DFT results

Task: estimate the r²SCAN result for stannite CdCu₂GeS₄.
Answer: square root of the c-axis mean-square displacement (MSD) of S at 298 K 0.097 Å and √⟨u_⊥c²⟩ of S at 298 K 0.097 Å